Computed values

In4P2BiSb in P3m1
functional: SOGGA
bulk modulus: 50 GPa

ScCo2Si2 in I4/mmm
functional: DFT (LDA)
formation energy: -0.90 eV/atom